| crystal | symmetry | case | theory | result |
|---|---|---|---|---|
| tetragonal BaLaScRuSiO3 | P4/nmm | - | r²SCAN | formation energy -2.65 eV per atom |
| rhombohedral Pb3BiRhIr3O14 | R-3m | - | r²SCAN | density 10.62 g/cc; formation energy with respect to competing phases -2 meV/atom; cohesion energy 4.62 eV per atom; N(EF) 0.31 per eV per atom |
| tetragonal ordered Hf0.5Zr0.5N | I41/amd | - | r²SCAN | density 10.45 g/cc; formation energy with respect to competing phases 57 meV/atom; cohesion energy 7.32 eV per atom; N(EF) 0.31 per eV per atom |
| tetragonal W23Re3GeAs | P4mm | - | r²SCAN | calculated band gap 0.00 eV |
| rhombohedral ThMo6Se8 | R-3 | neutral Se vacancy (V_Se) | r²SCAN | vacancy-induced change in total magnetic moment 0.00 μB |
| ZnH(OH) | P3m1 | - | r2SCANh | formation energy -0.75 eV per atom |
| hexagonal Ni2Nb9S6 | P-62m | - | r2SCAN+rVV10 | shear elastic modulus 60 GPa; Young's modulus E 155 GPa |
| monoclinic Mn2Al3Si | C2 | NM calculation | r²SCAN | B0 172 GPa |
| Cd4In5Ga3S16 | R-3m | - | r²SCAN | density 4.68 g/cc; cohesion energy 3.34 eV per atom |
| CdI2-type PdTe2 | - | - | r2SCAN+rVV10 | magnetic moment per atom 0.00 μB per atom |
| Ca3SbN | Pm-3m | (211) surface | r2SCAN+rVV10 | surface energy γ 1.21 J/m² |
| tetragonal GeSi2O6 | P42/mnm | - | r2SCAN+rVV10 | density 5.03 g/cc; formation energy with respect to competing phases 82 meV/atom; cohesion energy 5.98 eV per atom |